gaseous Ti(CH2Ph)Cl3, name: (benzyl)trichlorotitanium
functional: ωB97M-V//ωB97X-D3(BJ)
Ti 3d component of the MO hosting the attached electron after geometry relaxation of the anion: 80 %
Cl 3p component of the MO hosting the attached electron after geometry relaxation of the anion: 12 %
share of the attached electron's orbital in the relaxed anion not accounted for by the isolated atoms' occupied shells: 7 %
root-mean-square orbital radius r_rms of the excess electron (relaxed anion): 1.2 angstrom